compound; space group; system; theory; E_form [eV per atom]
FeNi; I4₁/amd; -; r²SCAN; -0.1
Ag₈Ba₃; P-6m2; -; r2SCAN+rVV10; -0.2
Al₂Ca₄Dy₂NiO₁₁; C2/m; NM calculation; r²SCAN; -3.2
Dy₂MgO₆Ti; P2₁/c; -; r2SCAN+rVV10; -3.7